Crystal & Space group & Case & Functional & Remark & Result \\
\hline
oxygen vacancy in amorphous indium–gallium oxide (In:Ga atomic ratio 2:1) & - & 180-atom sample no. 6, Fermi level at the conduction band minimum, against ½O2 & HSE06 (relaxed in HSE06) & a learned potential made the glass; not checked against measurements & formation energy at the most stable site in charge state 0 2.32 eV \\
α-Al$_{2}$O$_{3}$ & R$\bar{3}$c, no. 167 & Co-for-Al substitution, in its lowest form at each charge & HSE06 & the supercell may bias an open shell's anisotropy; not checked against measurements & formation enthalpy change ΔH$_{f}$ of the defect (q = -1, E$_{F}$ = E$_{VBM}$) at -1.5% hydrostatic volumetric strain 140 meV; formation enthalpy change ΔH$_{f}$ of the defect (q = -1, E$_{F}$ = E$_{VBM}$) at +1.5% hydrostatic volumetric strain -138 meV; formation energy at -2% (001) biaxial strain relative to the unstrained crystal, charge state -1, Fermi level at the valence band maximum 256 meV; formation energy at +2% (001) biaxial strain relative to the unstrained crystal, charge state -1, Fermi level at the valence band maximum -480 meV; formation energy change ΔE$_{form}$ at the VBM for defect charge -1 (uniaxial stress ∥ [100], -1% strain) 43 meV; formation energy change ΔE$_{form}$ at the VBM for defect charge -1 (uniaxial stress ∥ [100], +1% strain) -86 meV \\
Zn substituting for Ni at the (110) twin boundary in MnP-type NiSi & - & substituting on the most compressed Ni site, one solute atom per 0.68 nm² & r²SCAN & not checked against measurements & segregation energy from substitutional solution in the NiSi bulk (negative when the solute is bound) -0.01 eV \\
Si(CH$_{3}$)(OC(CH$_{3}$)(CHC(CH$_{3}$)(O)))* → SiOC(CH$_{3}$)(CHC(CH$_{3}$)(O))* + CH$_{3}$* on Ru(0001) & - & - & harmonic transition-state theory on RPBE//rev-vdW-DF2 & - & decadic logarithm of the forward rate coefficient in s⁻¹ at 200 °C -4.9; decadic logarithm of the forward rate coefficient in s⁻¹ at 300 °C -1.8; decadic logarithm of the forward rate coefficient in s⁻¹ at 400 °C 0.3; 300 °C reverse rate constant per site at unit coverages, log10(k/s⁻¹) 3.1 \\
surface reaction Zn(C$_{2}$H$_{5}$)$_{2}$_ads → Zn(C$_{2}$H$_{5}$)_ads + C$_{2}$H$_{5}$_ads on Rh(111) with a Cl precoverage of 6.0 × 10¹⁴ atoms/cm² & - & 1.01 nm² cell & harmonic transition-state theory on RPBE//rev-vdW-DF2 & may be too fast, as any rise to the separated fragments isn't counted; the reactant is unbound in this method, so this means little & decadic logarithm of the forward rate coefficient in s⁻¹ at 200 °C 11.3; decadic logarithm of the forward rate coefficient in s⁻¹ at 300 °C 11.6; decadic logarithm of the forward rate coefficient in s⁻¹ at 400 °C 11.8 \\
Cl-terminated Ge(001)-(2×1) & - & neutral Ga atom on Ge's site, 1.28 nm² cell & RPBE//r2SCAN+rVV10 & r2SCAN+rVV10 missed its lab check & E$_{seg}$, 9th → 1st (outermost) layer (negative if favorable) -0.23 eV; energy of the atom in the second layer relative to the ninth layer 0.08 eV; ΔE(9→3) between dimer rows, negative when favorable -0.12 eV; third-layer segregation energy under a dimer row, referenced to the ninth layer, negative if favourable 0.18 eV; E$_{seg}$, 9th → 4th layer, between dimer rows (negative if favorable) -0.07 eV; energy of the atom in the fourth layer under a dimer row relative to the ninth layer 0.10 eV \\
low-density amorphous InGaZnO$_{4}$ (5.24 g/cm³) & - & In atom (bonded to 5 O at 1.99 to 2.35 Å), defect-free, quenched sample 4 & HSE06 on r2SCAN geometries & such values missed their lab check, which had only other elements; a learned potential made the glass; the sign means little, as η is near 1 & C_Q(¹¹⁵In) -235 MHz \\
ionizing electron–W(NH$_{2}$)$_{3}$ collision producing W(NH$_{2}$)$_{2}$ + NH$_{2}$⁺ + 2e in the gas phase & - & - & PBE0-D3(BJ)//ωB97X-D3(BJ) & not checked against measurements; a ground state's spin is unsure & 0 K thermochemical threshold energy 15.18 eV \\
wurtzite-type GaN with magnesium substituted on 25% and zirconium on 25% of the cation sites & - & stress-free, one quasi-random Ga24Mg12Zr12N48 cell & r2SCAN+rVV10 & not checked against measurements & thickness-mode electromechanical coupling coefficient kt² 23.4 % \\
the first transition state in the aqueous cleavage of the Si-O bond of Si(OSiH3)(OH)2-OSiH3 (a cluster model of SiO2) by water (helped by H3PO4) & - & 3 further explicit waters, etchant at 1 mol/L, associative path; at this point: Si-O forms and H transfer & ωB97M-V/SMD//B3LYP-D4 & - & Si-O WBO (bond to leaving group) 0.57; partial charge on the central Si from IAO population analysis 1.88 e; IAO-derived partial atomic charge on the O being displaced -1.00 e; Wiberg index of the developing Si···O bond 0.32 \\
vacant O site near the interface of the HfO$_{2}$/SiO$_{2}$ stack on the (110) face of Si & - & 1.5 Å into the amorphous HfO2 from interface 2, the first interface of SiO2 with HfO2, at a site bonded to 3 Hf & r²SCAN & one site in one model; a lower structure may be missing; the same calculation in HSE06 missed its lab check & effective correlation energy U_eff at charge state +1 0.62 eV \\
CoSi(100) slab with one W atom substituted at the Co site 3.0 Å below its Co/Si-terminated surface & - & - & RPBE on rescaled rev-vdW-DF2 geometries & the same calculation in rev-vdW-DF2 missed its lab check on pure metals & ΔE$_{seg}$ (this site minus the equivalent site at 4.3 Å depth) -0.23 eV \\
amorphous phase of In-Ga-Zn-O with 1:1:4 cation stoichiometry & - & Zn atom (neighbours O at 2.02, 2.03, 2.03 and 2.07 Å; nearest metal Zn at 2.88 Å; 1.96 Å from the defect) at an O vacancy (charge +1; the missing O was bonded to 1 Ga and 2 Zn; nearest metals Ga at 1.8 Å, Zn at 2.0 Å, Zn at 2.3 Å, Zn at 3.1 Å and Zn at 3.1 Å) & LAK on r2SCAN geometries & not checked against measurements; a learned potential made the glass; the isotropic part lacks core polarization; this form is never the stable one in HSE06 & isotropic value of the ⁶⁷Zn hyperfine A tensor 12.6 MHz; smallest-magnitude principal component of the zinc-67 hyperfine interaction 7.4 MHz; ⁶⁷Zn HFC tensor principal value of intermediate magnitude 11.3 MHz; largest-magnitude principal value of the ⁶⁷Zn hyperfine tensor 18.9 MHz \\
gas-phase reaction MoOCl4 + Si(OH)(CH3)(OSiH3)2 → Mo(OSi(CH3)(OSiH3)2)(OH)Cl4 & - & second reactant: a molecular model of a silanol beside a methyl; surface modeled: a low-k organosilicate & PBE0-D3(BJ)//ωB97X-D3(BJ) & not checked against measurements & enthalpy change of the reaction at 298 K 20.1 kJ/mol \\
Al & Fm-3m & Si-F pair (Si on Al's site and F off-centre on a vacant Al site), 108-site supercell, 3.23 Å apart, on lattice sites 2.82 Å apart, sharing 1 host neighbour, F beside 3 Al & r²SCAN & - & change in relaxation volume upon pair formation -0.4 Å^3; maximum host-atom displacement 0.17 angstrom; Si Bader charge -1.64 e; d$_{min}$(Si-Al) 2.75 angstrom; displacement of Si from the ideal lattice site 0.06 angstrom; F Bader charge -1.04 e \\
reaction Ir(EtCp)(cod)* → Ir(cod)* + (EtCp)* on Ir(211) & - & cod: 1,5-cyclooctadiene & RPBE//rev-vdW-DF2 & this method puts whole depositions too far uphill & energy change of the surface reaction, each species adsorbed on its own -2.57 eV \\